Simulation summary

a-SiO2 (1.4 free OH nm⁻²), etch step (*O)3Si(OH) + HF(g) + H2O(g) → (*O)2SiF(OH) + *OH + H2O(g) (HF breaking the Si-O back bond, with H2O as the proton's relay), reacting Si initially has O nearest neighbors at 1.62, 1.63, 1.65 and 1.66 Å and loses its bond to the one at 1.66 Å, 1.45 nm² cell | r2SCAN+rVV10 (remark: a lower adsorbed state, with the proton already passed, may exist; one patch of a glass that a learned potential made; one site of one small amorphous model; the surface is metastable, as it has a lower form) | vibrational zero-point correction to ΔE‡ with respect to the pre-reaction adsorption complex -0.01 eV | zero-point vibrational energy (ZPVE) correction to the coadsorption energy of the two unreacted molecules 0.19 eV
gas-phase ion-pair formation e⁻ + HNEt2 → NEt2⁺ (rearranged) + H⁻ + e⁻, parent molecule: diethylamine | r2SCAN-D4//ωB97X-D3(BJ) (remark: not checked against measurements) | E_th (thermochemical, 0 K) 8.28 eV
3C-SiC, barium dopant on a carbon site (BaC), charge state +4, free-carrier scattering neglected | r2SCAN + T-matrix and Boltzmann transport (remark: this method missed its lab check on dopants that give free carriers; the defect's scattering is probably a little low; rough, as it's largely extrapolated to long waves) | 300 K lattice thermal conductivity at a defect density of 1E21 cm-3 38.7 W/(m·K)
initially unpassivated iridium (100) surface with hydrogen adsorbed to an areal density of 0.9 atoms/nm², reaction H(g) → H(surface), 1.18 nm^2 surface supercell | rev-vdW-DF2//r2SCAN+rVV10 (remark: r2SCAN+rVV10 missed its lab check) | average ΔE of reaction over the coverage range from zero to the present coverage -3.06 eV
atomic carbon adsorbed on rhodium (211) | RPBE//rev-vdW-DF2 (remark: the same calculation in rev-vdW-DF2 missed its lab check) | formation energy referenced to gas-phase CH4 and H2 1.34 eV
exchange reaction ScCl3(g) + SiH(CH3)3(g) → ScHCl2(g) + SiCl(CH3)3(g) | ωB97X-D3(BJ) | r_Sc–H (new bond in product 1) 1.79 Å | MBO(Sc–H) for the new bond in the first product 0.96 | q_Hirshfeld(Sc) in product 1 0.71 e | r_Si–Cl (new bond in product 2) 2.08 Å | Mayer bond order of the new Si-Cl bond in the second product 1.09 | Hirshfeld charge on Si in the second product 0.39 e
amorphous gallium zinc oxide (Ga:Zn = 1:1 in atomic ratio) with interstitial oxygen, at a site where it rests at charge 0 as a peroxide ion, with O bonded to Zn at 2.02 Å, Ga at 2.04 Å, Zn at 2.25 Å, and O bonded to Zn at 1.99 Å, Zn at 2.02 Å | r2SCAN (remark: a learned potential made the glass; not checked against measurements, and a related check on crystals missed; one site in one model) | transition level ε(0/2−) measured from the VBM 0.70 eV
α-Al2O3 (No. 167), hydrogen–nitrogen defect pair (H_i–N_O), charge -1, spin 1/2, about C1 symmetry, nucleus: O with 4 Al at 1.83 to 2.00 Å and 1 H at 2.02 Å, 2.02 Å from the atom with the most spin | PBEsol on HSE06 geometries (remark: this charge is never the stable one) | a_iso(¹⁷O) -38.3 MHz | electron–nuclear dipolar coupling constant T for ¹⁷O (A∥ = A_iso + 2T) -10.1 MHz | eQV_zz/h at the ¹⁷O nucleus 1.74 MHz | ∫(ρ↑ − ρ↓) dV over the atom's Voronoi cell 0.059 electrons
MoO(CH2CHCH2)* dissociation into MoO* and CH2CHCH2* on Mo(110) | rev-vdW-DF2 (remark: this method puts whole depositions too far uphill) | ΔE of reaction with adsorbates at infinite separation 0.42 eV
bare, unpassivated (100) TiN, surface Ti atom (bonded to 5 N, and to O of the adsorbate; 0.3 Å above the adsorbate-free surface's top heavy atom; one of 3 alike) beside the adsorbed product of the step RuO4 → RuO3* + O*, θ = 0.86 nm⁻² | r2SCAN ΔSCF on r2SCAN+rVV10 geometries (remark: its lab check passed, but had no case like this; may be in another magnetic state; its calibration, in a metal, may not carry over; the product may have lower forms; may include a change of magnetic state) | Ti 2p3/2 core-level binding energy (CLBE, Fermi-level reference, aligned to one measured peak) 454.91 eV
fully H-covered Si(110) (one terminal H per top Si) | r2SCAN on r2SCAN+rVV10 geometries | out-of-plane ε_∞ in the middle of a thin slab 10.5
Si0.5Ge0.5(100)-(2×1), with one H on each dimer atom, etch step (*Ge)2(*SiH)GeH + CH3(g) → (*Ge)2(*SiH)Ge• + CH4(g) (CH3• taking H), 1.22 nm² cell | rev-vdW-DF2//r2SCAN+rVV10 (remark: r2SCAN+rVV10 missed its lab check on barriers; no saddle was found; one random arrangement of the alloy; semilocal DFT tends to lower or remove radicals' barriers) | E_a,overall (largest rise from any state to a later one, incl. desorption) 0.13 eV
monoclinic HfO2 (P21/c), P on Hf's site, net spin 0 μB at charge +1 and 1 μB at charge 0, in a metastable form at charge +1 | DD-r2SCAN (remark: one charge is never the lowest (negative U)) | ΔQ in the one-dimensional configuration coordinate diagram (+1/0) 6.74 amu^½ Å | largest shift in atomic position between the relaxed +1 and 0 charge states 0.83 Å
amorphous phase of In-Ga-Zn-O with 1:3:6 cation stoichiometry, O atom (bonded to 1 In, 2 Ga and 1 Zn; 2.43 Å from the defect) at an O vacancy (charge 0; the missing O was bonded to 2 In, 1 Ga and 1 Zn; nearest metals Zn at 1.8 Å, In at 1.8 Å, Ga at 2.3 Å, In at 2.6 Å and Zn at 3.3 Å) | HSE06 on r2SCAN geometries (remark: such values missed their lab check; a learned potential made the glass; it may ionize in a larger cell) | ¹⁷O quadrupole coupling constant (C_Q) -3.05 MHz
bare AlN(10-10), O atom (bonded to H and C, and to Al of the surface) of intact adsorbed MeOH, coverage 1.08 per nm² | PBEsol ΔSCF on r2SCAN+rVV10 geometries (remark: not checked against measurements; at best metastable, as a reacted form is lower) | O 1s BE shift from O bonded to H and C in methanol vapor 0.67 eV
dissociation of protonated C5H5N in water (C5H6N⁺ ⇌ C5H5N + H⁺), ligand, in any protonation state: pyridine | r2SCAN-D4/SMD//B3LYP-D4 with 12 explicit outer waters (remark: the method's mean absolute error on like measurements is 2.0 log units) | pK_a at 25 °C 3.9